Simulation summary

Crystal; Symmetry; Theory; Remark; Result
CaGd2O4; Pnma, #62; DFT-HSE06; -; computed minimum vertical gap between the valence and conduction bands 5.00 eV
Ti4Pd2N; Fd-3m; DFT-r2SCAN; -; "principal EFG component V_zz at the N site 0.52 ×10²¹ V/m²; N-site field-gradient asymmetry parameter 0.00; size of the N NMR quadrupolar coupling C_Q 0.258 MHz; highest pure quadrupole resonance frequency of nitrogen 0.193 MHz"
FeMnMo; Imma, #74; DFT-r2SCAN; -; heat of formation 0.2 eV per atom
CsPSe4Sr; P21/m, #11; DFT-HSE06; -; "computed minimum vertical gap between the valence and conduction bands 2.52 eV; computed band gap including spin-orbit coupling 2.50 eV"
C4H10Cl3N2O2U; P-1; r²SCAN+rVV10; -; [111]-direction electron mass 22 m₀
BaGeIn2Pt; I4mm, #107; DFT-r2SCAN; -; "plasma frequency ω_p 4.84 eV; root mean square (RMS) electron velocity on the Fermi surface 7.33 ×10⁵ m/s; ρλ 15.8 ×10⁻¹⁶ Ω m²; ω_p,min 4.68 eV; highest plasma frequency ω_p in any direction 4.92 eV; product of resistivity and electron mean free path along the most favourable axis 14.8 ×10⁻¹⁶ Ω m²"
Ba2PdS5U; Cmc21, #36; r²SCAN+rVV10; -; "μ_0M_s 0.064 T; Fermi-level spin polarization 36 %"
C2CuO6Tl2; P21/c, #14; DFT-r2SCAN; -; "11 component of the elastic stiffness tensor in Voigt notation 42.6 GPa; 12 component of the elastic stiffness tensor in Voigt notation 20.1 GPa; 13 component of the elastic stiffness tensor in Voigt notation 17.8 GPa; 22 component of the elastic stiffness tensor in Voigt notation 52.8 GPa; 23 component of the elastic stiffness tensor in Voigt notation 18.3 GPa; 33 component of the elastic stiffness tensor in Voigt notation 38.1 GPa"
Ni6SnV; P4/mmm, #123; DFT-r2SCAN; -; (ρλ)_max (worst transport axis) 18.2 ×10⁻¹⁶ Ω m²
Bi6Ca4O13; Amm2, #38; DFT-r2SCAN; -; "11 component of the elastic stiffness tensor in Voigt notation 137 GPa; 12 component of the elastic stiffness tensor in Voigt notation 36.0 GPa; 13 component of the elastic stiffness tensor in Voigt notation 50.9 GPa; 22 component of the elastic stiffness tensor in Voigt notation 88.7 GPa; 23 component of the elastic stiffness tensor in Voigt notation 33.2 GPa; 33 component of the elastic stiffness tensor in Voigt notation 131 GPa"
AsNi4Y; Cmmm, #65; DFT-r2SCAN; -; average volume per atom 14 Å³ per atom
GeSeTe; Pmm2, #25; r²SCAN+rVV10; -; "Ge 4s projected DOS at the Fermi level (states/eV per Ge atom) 0.11; Ge 4p projected DOS at the Fermi level (states/eV per Ge atom) 0.050; Te 5s projected DOS at the Fermi level (states/eV per Te atom) 0.005; Te 5p projected DOS at the Fermi level (states/eV per Te atom) 0.50; Se 4p projected DOS at the Fermi level (states/eV per Se atom) 0.14"
AlCoIrY2; Imm2, #44; DFT-r2SCAN; metallic, and in good metals electrons carry most of the heat; "bulk modulus divided by modulus of rigidity 2.64; longitudinal sound velocity 4.55 km s⁻¹; shear sound velocity 2.29 km s⁻¹; average sound velocity 2.56 km s⁻¹; Debye characteristic temperature 283 K; amorphous limit of the lattice thermal conductivity 0.70 W m-1 K-1"
CrS2Sb; R-3m, #166; DFT-r2SCAN; -; "modulus of rigidity (G) 25.7 GPa; Young's modulus 69.5 GPa; Poisson ratio (ν) 0.35; ρ_calc 4.70 g/cm³; bulk modulus B 75.6 GPa; universal elastic anisotropy index 4.4"
SmOF; Pnma; DFT-r2SCAN; -; "bulk modulus divided by modulus of rigidity 2.74; longitudinal sound velocity 5.12 km s⁻¹; shear sound velocity 2.54 km s⁻¹; average sound velocity 2.85 km s⁻¹; Debye characteristic temperature 359 K; amorphous limit of the lattice thermal conductivity 1.0 W m-1 K-1"
Y2ZnSi3; Imm2; DFT-r2SCAN; -; "small-sphere absorption in water over the 400–700 nm range 15 μm²/μm³; small-sphere absorption in water over the 700–1350 nm range 4.5 μm²/μm³"